{"formula": "Rh3Sn", "sg": "P63/mmc", "xc": "DFT (LDA)", "theoretical band gap [eV]": 0.00}
{"formula": "Cs₂VF₄", "sg": "I4/mmm, #139", "xc": "PET-OMat-S (machine-learned potential)", "remark": "not the ground state", "volume [Å³/atom]": 20.2}
{"formula": "HfP₂O₆F₂", "sg": "P3̄m1, #164", "case": "isolated sheet, 2 ML", "xc": "r²SCAN+D3(BJ)-ATM", "cleavage energy [J/m2]": 0.24}
{"formula": "CrB2", "sg": "P63/mmc", "case": "neutral B vacancy (site 2 of 3), 48-atom cell", "xc": "DFT-r2SCAN", "density of states within about 0.4 eV of the Fermi level [states/eV per atom]": 0.393}
{"formula": "Zn₄As₇P", "sg": "P1, #1", "xc": "DFT-HSE06", "hole mass (harmonic mean over directions) [m_e]": 0.458, "median energy of the optical transitions [eV]": 4.638}
{"formula": "InSb₅Te₉", "sg": "Cm, #8", "xc": "r²SCAN+D3(BJ)", "volume [Å³/atom]": 32.5}
{"formula": "CdSn₂O₂Br₂", "sg": "C2/m, #12", "case": "isolated sheet, 3 ML", "xc": "r²SCAN+rVV10", "cleavage energy [J/m2]": 0.30}
{"formula": "SrRhF6", "sg": "R-3m", "case": "neutral F interstitial, 24-atom cell, from the pure elements", "xc": "DFT-r2SCAN", "remark": "doubtful: the reference from which the result counts may be unsound", "formation energy [eV]": 0.43}
{"formula": "LaAu₂GaSi", "sg": "P4/nmm, #129", "xc": "DFT-HSE06", "remark": "doubtful: it includes the strain energy of another functional's geometry", "formation energy [eV/atom]": -0.75}
{"formula": "HfNi4Al3", "sg": "R-3m", "case": "Ga substituting for Al (8-fold site), 1 in 12", "xc": "SOGGA", "density of states within about 0.4 eV of the Fermi level [states/eV per atom]": 0.511}
{"formula": "La₃RhAl₃Sn₂", "sg": "P31m, #157", "case": "In on the Sn site, on 1 of 6 sublattice sites", "xc": "SOGGA", "density of states within about 0.4 eV of the Fermi level [states/eV per atom]": 0.519}
{"formula": "TiNi₃Zn₂", "sg": "P3̄m1, #164", "xc": "DFT (LDA)", "density of states within about 0.4 eV of the Fermi level [states/eV per atom]": 0.670}
{"formula": "InAlB₂P₄", "sg": "Pmm2, #25", "case": "neutral Al-on-P antisite (site 2 of 3), 32-atom supercell, elemental reference states", "xc": "DFT (LDA)", "remark": "doubtful: it includes the strain energy of another functional's geometry", "formation energy [eV]": 1.13}
{"formula": "Sc₃MnS₆", "sg": "R3, #146", "case": "La on the Sc site (site 1 of 3), on 1 of 9 sublattice sites", "xc": "PBEsol+DMFT", "largest lasting moment of a d shell in the paramagnet [μB]": 4.401, "largest instantaneous moment of a d shell [μB]": 4.455}
{"formula": "AlGa₃N₃P", "sg": "Pm, #6", "xc": "SevenNet-l3i5 (machine-learned potential)", "volume [Å³/atom]": 13.3}
{"formula": "Sr₂PtI", "sg": "P2₁/m, #11", "case": "neutral Sr vacancy (7-fold site), 32 atoms per supercell", "xc": "DFT (LDA)", "density of states within about 0.4 eV of the Fermi level [states/eV per atom]": 0.341}
{"formula": "PtPdZn₄", "sg": "C2/m, #12", "xc": "PET-MAD-S 1.6 (machine-learned potential)", "formation energy [eV/atom]": -0.46}
{"formula": "Ti5Ge3", "sg": "Fmmm", "case": "neutral Ge vacancy (9-fold site), 32-atom cell, Ti-rich", "xc": "DFT (LDA)", "remark": "doubtful: it includes the strain energy of another functional's geometry", "formation energy [eV]": 1.57}
{"formula": "HfSnS4", "sg": "C2/m", "case": "As substituting for S (next to 2 Hf and 1 Sn), 1 in 24", "xc": "r²SCAN+rVV10", "net spin moment of the cell [μB]": 1.005, "largest spin moment on one atom [μB]": 0.436}
{"formula": "Zr₄VC₂N₃", "sg": "Imm2, #44", "case": "neutral C-on-N antisite (site 3 of 3), 30-atom supercell, elemental reference states", "xc": "DFT-PBEsol", "formation energy [eV]": 1.93}
{"formula": "L12 AuCu3", "sg": "Pm-3m", "case": "Sb substituting for Au, 1 in 8", "xc": "GAM", "density of states within about 0.4 eV of the Fermi level [states/eV per atom]": 0.279}
{"formula": "MgLaRhGe₂", "sg": "I4̄m2, #119", "case": "(100) face, t_film = 10.4 Å", "xc": "DFT-PBEsol", "surface energy [J/m2]": 1.42}
{"formula": "Y2Au", "sg": "Pnma", "case": "Cd substituting for Au, 1 in 8", "xc": "DFT-r2SCAN", "lattice constant a [Å]": 7.142, "lattice constant b [Å]": 4.999, "lattice constant c [Å]": 8.968, "mean distance from the doped site to its 7 nearest neighbours [Å]": 3.117, "change in volume per atom [%]": 0.938}
{"formula": "LuNi", "sg": "Pnma", "xc": "PBEsol+DMFT", "largest lasting moment of a d shell in the paramagnet [μB]": 0.029, "largest instantaneous moment of a d shell [μB]": 0.993, "mass enhancement of the quasiparticles": 1.102}
{"formula": "Y₂NBi", "sg": "P4/nmm, #129", "xc": "vdW-DF2", "density of states within about 0.4 eV of the Fermi level [states/eV per atom]": 0.122}
{"formula": "cubic yttria", "sg": "Ia3̄, #206", "case": "P on the O site, on 1 of 24 sublattice sites", "xc": "DFT-HSE06", "theoretical widest gap near the Fermi level [eV]": 1.910, "theoretical gap between filled and empty levels [eV]": 1.910, "net spin moment of the cell [μB]": 1, "largest spin moment on one atom [μB]": 0.362, "experiment": "undoped Y2O3 (cubic, Ia-3): band gap = 5.6 eV"}
{"formula": "baddeleyite-type titanium dioxide", "case": "Lu on the Ti site, on 1 of 8 sublattice sites", "xc": "DFT-PBEsol", "lattice constant a [Å]": 4.863, "lattice constant b [Å]": 4.917, "lattice constant c [Å]": 5.066, "mean distance from the doped site to its 7 nearest neighbours [Å]": 2.177, "change in volume per atom [%]": 4.193}
{"formula": "MgAg₅Ga₆", "sg": "C2/m, #12", "case": "(010) face, t_film = 8.8 Å", "xc": "r²SCAN+D3(BJ)-ATM", "surface energy [J/m2]": 0.89}
{"formula": "1T-TaS2", "sg": "P-3m1", "case": "In substituting for Ta, 1 in 9", "xc": "DFT-HSE06", "remark": "doubtful: it includes the strain energy of another functional's geometry", "substitution energy [eV]": 2.61}
{"formula": "Co₃Ga₄", "sg": "R3̄m, #166", "case": "(0001) face, t_film = 12.8 Å", "xc": "r²SCAN+rVV10", "surface energy [J/m2]": 1.76}
{"formula": "calcium silicon nitride", "sg": "Pna2₁, #33", "case": "Ge on the N site (site 2 of 2), on 1 of 16 sublattice sites", "xc": "r²SCAN+D3(BJ)-ATM", "net spin moment of the cell [μB]": 1, "largest spin moment on one atom [μB]": 0.192}
{"formula": "MoSi₅C₆", "sg": "P3m1, #156", "case": "neutral Si vacancy (site 4 of 5), 48 atoms per supercell", "xc": "DFT-HSE06", "density of states within about 0.4 eV of the Fermi level [states/eV per atom]": 0.147}